Computed values

Crystal; Method; Remark; Result
the reaction HCOOH* + Cl* → HCOO* + HCl* on Mo(111); harmonic transition-state theory on r2SCAN+rVV10//rev-vdW-DF2; "the same calculation in rev-vdW-DF2 missed its lab check on barriers; freeing the products takes more than this barrier; no saddle, and the path may rise further; a reactant or product has no intact minimum"; "log10 of the forward rate constant in s⁻¹ at 200 °C, per site at unit coverages 0.1; log10 of the forward rate constant in s⁻¹ at 300 °C, per site at unit coverages 2.2; log10 of the forward rate constant in s⁻¹ at 400 °C, per site at unit coverages 3.7"
the reaction cyclo[C(C(CH3)2)CHCHC(CH2)CHCH]* → cyclo[C(C(CH2)(CH3))CHCHC(CH2)CHCH]* + H* on Ru(0001); harmonic transition-state theory on RPBE//rev-vdW-DF2; -; "log₁₀ of the forward rate constant kf (s⁻¹) at 200 °C 8.0; log₁₀ of the forward rate constant kf (s⁻¹) at 300 °C 8.9; log₁₀ of the forward rate constant kf (s⁻¹) at 400 °C 9.5; log10 of the backward rate constant in site⁻¹ s⁻¹ at 300 °C and unit coverages 5.2; base-10 logarithm of the reactive sticking coefficient at 300 °C 0.0"